* lone Cu adatom at a step of Pd(100) whose edge runs along a close-packed row: RPBE (remark: the same calculation in r2SCAN+rVV10 missed its lab check on barriers; the slab's magnetism may be an artefact) diffusion barrier for hops on the terrace above the step 0.610 eV, diffusion barrier for hopping along the lower step edge 0.431 eV, step-descent barrier by hopping, from the upper step edge 0.771 eV, E_ES (hopping), descent saddle relative to terrace saddle 0.191 eV, energy barrier for an adatom at the upper step edge to descend by exchange with a step-edge atom 0.668 eV, ES barrier for descent by exchange, E_saddle(step) − E_saddle(terrace) 0.088 eV